First-principles data

PBEsol on HSE06 geometries predicts that Ca on Ga's site next to P on N's site in wurtzite GaN (space group P63mc) (charge 0, spin 1/2, about C3v symmetry, nucleus: Ga with 4 N at 1.96 to 1.97 Å, 3.06 Å from the atom with the most spin) has a nuclear quadrupole coupling constant (NQCC) of gallium-69 of 1.04 MHz and a spin-up minus spin-down electron count in the atom's Voronoi cell of 0.002 electrons.
r²SCAN on HSE06 geometries gives Os on Ga's site in β-Ga2O3 (space group C2/m) (charge +1, spin 1, on the Ga site with 6 O at a mean 2.00 Å, about Cs symmetry, nucleus: Ga with 6 O at 1.91 to 2.16 Å, 3.14 Å from the atom with the most spin, mean of 2 alike) a nuclear quadrupole coupling constant (NQCC) of gallium-69 of 12.1 MHz and a spin-up minus spin-down electron count in the atom's Voronoi cell of 0.008 electrons.
HSE06 predicts that the Li_Zn-Zn_Ga complex in monoclinic InGaZnO4 (space group #10) (Ga and Zn ordered in rows, charge -1, spin 1/2, about C1 symmetry, nucleus: Ga with 4 O at 1.83 to 1.88 Å, 2.65 Å from the atom with the most spin) has a nuclear quadrupole coupling constant (NQCC) of gallium-69 of 13.0 MHz, a η_EFG of 0.75, a spin-up minus spin-down electron count in the atom's Voronoi cell of -0.003 electrons, a spin-up minus spin-down s occupation in the atom's PAW sphere of -0.002 electrons, a spin-up minus spin-down p occupation in the atom's PAW sphere of -0.004 electrons and an atomic d spin population ρd (PAW sphere) of 0.001 electrons.
HSE06 gives the Ga_Ti-V_O complex in rutile (TiO2) (charge +2, spin 1/2, about C1 symmetry, nucleus: Ga with 5 O at 1.84 to 2.02 Å, part of the defect, 2.02 Å from the atom with the most spin) a nuclear quadrupole coupling constant (NQCC) of gallium-69 of 27.7 MHz, a η_EFG of 0.65, a spin-up minus spin-down electron count in the atom's Voronoi cell of -0.009 electrons, a spin-up minus spin-down s occupation in the atom's PAW sphere of -0.004 electrons, a spin-up minus spin-down p occupation in the atom's PAW sphere of -0.007 electrons and an atomic d spin population ρd (PAW sphere) of -0.001 electrons.
HSE06 predicts that the F_O-Ga_Al complex in alpha-Al2O3 (charge 0, spin 1/2, about C1 symmetry, nucleus: Ga with 5 O at 1.93 to 2.25 Å, part of the defect and with the most spin) (remark: this charge is never the stable one) has a nuclear quadrupole coupling constant (NQCC) of gallium-69 of 16.6 MHz, a η_EFG of 0.22, a spin-up minus spin-down electron count in the atom's Voronoi cell of 0.478 electrons, a spin-up minus spin-down s occupation in the atom's PAW sphere of 0.358 electrons, a spin-up minus spin-down p occupation in the atom's PAW sphere of 0.089 electrons and an atomic d spin population ρd (PAW sphere) of 0.002 electrons.
HSE06 gives the Ga_Si-Cu_i complex in α-quartz SiO2 (charge -1, spin 1/2, about C1 symmetry, nucleus: Ga with 4 O at 1.77 to 1.85 Å, part of the defect, 2.82 Å from the atom with the most spin) (remark: this charge is never the stable one) a nuclear quadrupole coupling constant (NQCC) of gallium-69 of 26.3 MHz, a η_EFG of 0.82 and a spin-up minus spin-down electron count in the atom's Voronoi cell of 0.002 electrons.